Calculated properties

At the r2SCAN level, Hf2 Nb1 O8 Sc1 (Cmm2, No. 35) (remark: doubtful: it includes the strain energy of another functional's geometry) shows a formation energy from the elements of -3.56 eV atom⁻¹.